DFT results

Calculations on a neutral Se vacancy (site 2 of 4) in InGa7Se4S4 (space group Pm) (32-atom cell, from the pure elements) with rVV10 yield a formation energy E_f of 2.58 eV. With r2SCAN meta-GGA, we obtain for a neutral N vacancy (next to 3 Mo and 1 W) in Ta2W3MoN6 (space group P3m1) (48-atom cell, from the pure elements) a formation energy E_f of 0.95 eV. Calculations on a neutral Ag-on-Co antisite defect (Ag_Co) in Ti4CoAg intermetallic (space group P4/mmm, no. 123) (pure-element reservoirs, 24-atom supercell) with DFT (PBEsol) yield a formation energy E_f of 1.53 eV. With DFT (PBEsol), we obtain for a neutral vacancy on the Fe sublattice (V_Fe) (next to 6 Co and 6 Ni) in Fe3Co4Ni5 intermetallic (space group P-4m2, no. 115) (pure-element reservoirs, 48-atom supercell) a formation energy E_f of 2.27 eV. With HSE06 hybrid DFT, we obtain for a neutral H interstitial in RuNi6Zn (space group P4/mmm) (32-atom cell, from the pure elements) (remark: doubtful: it includes the strain energy of another functional's geometry) a formation energy E_f of -0.31 eV. Calculations on a neutral vacancy on the Se sublattice (V_Se) (site 2 of 3) in ordered PbS0.2Se0.6Te0.2 (space group Cm, no. 8) (pure-element reservoirs, 30-atom supercell) with PET-OMat-S (machine-learned potential) yield a formation energy E_f of 2.14 eV. With DFT (PBEsol), we obtain for a neutral vacancy on the F sublattice (V_F) in sodium acid fluoride (space group Pnnm, no. 58) (pure-element reservoirs, 32-atom supercell) a formation energy E_f of 6.45 eV. Calculations on a neutral vacancy on the Ti sublattice (V_Ti) (site 1 of 2) in Hf3Ti4TaN8 (hafnium titanium tantalum nitride) (space group R-3m, no. 166) (pure-element reservoirs, 32-atom supercell) with HSE06 hybrid DFT (remark: doubtful: it includes the strain energy of another functional's geometry) yield a formation energy E_f of 1.77 eV.